Calculated properties

With HSE06 hybrid DFT, we obtain for ScAgSe$_{2}$ (P$\bar{3}$m1) (+2.25% biaxial strain in the (10-10) plane) a mean electron effective mass of 0.52 m_e.